crystal	theory	remark	electrical resistivity at 300 K from the Kubo-Greenwood formula [uOhm cm]
melt-quenched amorphous Zr-Si-Ti-P (28 at.% Si, 16 at.% Ti and 5 at.% P, balance Zr)	r²SCAN	a learned potential made the glass	208
glassy Ni-N-Si (31 at.% N and 14 at.% Si, balance Ni)	r²SCAN	a learned potential made the glass	277
melt-quenched amorphous Ta-Ti (24 at.% Ti, balance Ta)	r²SCAN	a learned potential made the glass; some cells are partly ordered	147